First-principles data

Formula; Symmetry; Case; experiment; Functional; Calculated maximum bandgap in the neighbourhood of the Fermi energy [eV]; Calculated energy of the lowest unoccupied state relative to the highest occupied state [eV]
As₃Ga₄Sb; Cm; Al substitutional on Ga (site 3 of 8), 1 in every 24 substituted; GaAs0.75Sb0.25 (alloy, F-43m): band gap = 1.08 eV (film, 300 K, photoemission); hybrid DFT (HSE06); 0.324; 0.324
PbS₂; Pa3̄; Al substitutional on Pb, 1 in every 16 substituted; -; hybrid DFT (HSE06); 1.142; 0.000
Al₅As₃Sb₂; Cm; -; -; hybrid DFT (HSE06); 1.665; 1.665
AsB₃P₂; Pmm2; Si substitutional on B (site 2 of 4), 1 in every 12 substituted; -; hybrid DFT (HSE06); 1.440; 0.000